Calculated properties

With DD-PBE0 on HSE06 geometries, we obtain for Cu on Zn's site next to N on O's site in wurtzite ZnO (space group P63mc) (charge -1, spin 1/2, about C3v symmetry, nucleus: Cu with 1 N at 1.87 Å and 3 O at 2.04 Å, part of the defect and with the most spin) (remark: transition-metal guests' couplings missed their lab check; the orbital term is left out, and may be large) a ⁶³Cu anisotropic hyperfine constant b (A∥ = a + 2b) of 276 MHz.